Calculated properties

Compound & Space group & Theory & Result \\
\hline
Rb2TlPaF8 & I-4m2 & r2SCAN shifted to the HSE06 gap & long-wavelength limit of the optical refractive index n_∞ 1.58; ε_∞ 2.51; optical constant n at 589 nm 1.60; long-wavelength Δn 0.010; optical anisotropy Δn (589 nm) 0.011; V-number 39 \\
CsTiBr4 & #15 & r2SCAN+U+rVV10 & shortest Ti–Br distance 2.49 Å; shortest Cs–Br distance 3.50 Å \\
Rb4ScNp3S8 & #166 & r2SCAN+rVV10 & Rb 4p orbital occupancy per atom 6.0; normalized first moment of the occupied Rb 4p projected density of states about the VBM -12.13 eV; Sc 3d orbital occupancy per atom 1.5; Np 6d orbital occupancy per atom 2.0; Np 5f orbital occupancy per atom 4.2; normalized first moment of the occupied Np 5f projected density of states about the VBM -0.74 eV \\
Rb4NaHg3F12 & #229 & r²SCAN & Drude plasma frequency 1.27 eV; root-mean-square Fermi velocity 2.10 ×10⁵ m/s; electrical resistivity times electron MFP 68.5 ×10⁻¹⁶ Ω m²; current spin polarization -99 % \\
SrPd2In5 & #71 & r²SCAN & elastic stiffness constant C11 95.8 GPa; elastic stiffness constant C12 50.4 GPa; elastic stiffness constant C13 34.9 GPa; elastic stiffness constant C22 115 GPa; elastic stiffness constant C23 59.6 GPa; elastic stiffness constant C33 102 GPa \\
Fe(SO4)2 & #12 & r2SCAN+U+rVV10 & orbital-resolved DOS at E_F for Fe 3d (eV⁻¹ per Fe atom) 0.021; orbital-resolved DOS at E_F for S 3p (eV⁻¹ per S atom) 0.002; orbital-resolved DOS at E_F for O 2p (eV⁻¹ per O atom) 0.20 \\
Sr8La & #139 & r²SCAN & minimum Sr–Sr interatomic distance 4.05 Å; shortest Sr–La distance 4.11 Å \\
C13H15AlN2 & P-1 & r2SCAN+rVV10 & bulk-to-shear modulus ratio 2.04; longitudinal wave speed c_L 3.70 km/s; transverse acoustic velocity 2.02 km/s; Debye-averaged speed of sound 2.25 km/s; Debye temperature θ_D 321 K; minimum lattice thermal conductivity 0.99 W/m·K \\